First-principles data

- ScBi3Ru2O9 in C2/m, at 5 GPa: DFT-r2SCAN density of electronic states g(E) within roughly 0.4 eV on either side of the Fermi level 0.270 states/eV per atom, spin polarization near the Fermi level -71.69 %, maximum local spin moment 0.747 μB